formula	space group	case	method	remark	result
SC16 GaAs	Pa-3	N substituting for As, 1 in 16	SCAN+rVV10	doubtful: it includes the strain energy of another functional's geometry	energy of substitution 0.93 eV
La6RuIr2Rh	R3	neutral Ru-on-Ir antisite (next to 6 La and 1 Ru), 30-atom cell	DFT (PBEsol)	-	average DOS within approximately ±0.4 eV of the Fermi level 0.567 states/eV per atom